Simulation summary

zinc-blende GaSb (F-43m), Cu on Ga's site, charge -2; DFT (PBEsol) (remark: the host's gap nearly or wholly closes in this functional); radial force constant kr between Cu and each of its 4 nearest Sb neighbours: 4.7 eV/Å²